Calculated properties

formula; case; functional; remark; result
tantalum at the Σ5 (001) twist grain boundary in body-centered cubic molybdenum; 1 solute atom per 0.99 nm²; r2SCAN; only its sign was checked against measurements; "Δ(2γ_int) per solute atom in the Rice-Wang model, solute at its most stable site on either fracture surface (negative = embrittling) 0.18 eV; Δ(2γ_int), solute at its most stable site on either fracture surface 0.03 J m-2"
Zn at the Cu Σ3 (111)[1-10] symmetric tilt GB (fcc); 1 solute atom per 0.66 nm²; PBEsol; only its sign in r2SCAN was checked against measurements; Δ(2γ_int) per solute atom in the Rice-Wang model, solute at its most stable site on either fracture surface (negative = embrittling) -0.25 eV
Ti atom at the [1-100]-axis symmetric tilt grain boundary on the (11-21) plane of hcp Ru; 1 solute atom per 0.84 nm²; r2SCAN; "only its sign was checked against measurements; the host has moments that may be an artifact"; "change in Griffith work of interfacial separation per solute atom (Rice-Wang, negative if embrittling), solute kept at the site where cleavage finds it -0.10 eV; change in work of separation per unit area (solute left in its as-cleaved position) -0.02 J m-2"